(001) Ac₂NPo surface (space group P4/nmm, tetragonal) / r2SCAN / surface energy σ 0.29 J m⁻²
BaZn(CN2)2 (space group I-42d), (001) surface / r2SCAN / surface energy σ 0.75 J m⁻²
Ti4CuAu3 (space group Pmm2), (121) surface / PBEsol / surface energy σ 1.79 J m⁻²
Sc7HfAg4Ga4 (space group P-43m), (211) surface / r2SCAN / surface energy σ 1.49 J m⁻²
(331) Cu₆InO₈ surface (space group Fm3̄m, cubic) / r2SCAN / surface energy σ 0.97 J m⁻²
(112̄0) Ni₁₈Ge₇Si₂ surface (space group R3m, rhombohedral), no spin / r2SCAN / surface energy σ 1.88 J m⁻²
(111) CaNiSi₂ surface (space group Cmcm, orthorhombic), no spin / PBEsol / surface energy σ 1.36 J m⁻²
SrLaZnTaO6 (space group P21), (010) surface / r2SCAN / surface energy σ 1.23 J m⁻²
(100) Be₂₀PoS₁₉ surface (space group I4̄, tetragonal) / r2SCAN / surface energy σ 1.05 J m⁻²
orthorhombic MnP (space group Pnma), (101) surface / r2SCAN / surface energy σ 1.19 J m⁻²
(112̄2) VTcSi₄ surface (space group P6₄22, hexagonal) / r2SCAN / surface energy σ 1.97 J m⁻²
(021) HfTaFeCoAs₂ surface (space group Pmn2₁, orthorhombic), no spin / r2SCAN (remark: may be polar) / surface energy σ 2.14 J m⁻²
(0001) SiS₂F₁₂ surface (space group R3̄, rhombohedral) / r²SCAN+rVV10 / surface energy σ 0.08 J m⁻²
(111) Au₂NiAl surface (space group P4mm, tetragonal), no spin / r2SCAN / surface energy σ 1.20 J m⁻²
CsCuZrSe3 (space group Cmcm), (001) surface / r2SCAN / surface energy σ 0.37 J m⁻²
LiMg16Zn15Te31F (space group Cm), (100) surface / r2SCAN / surface energy σ 0.32 J m⁻²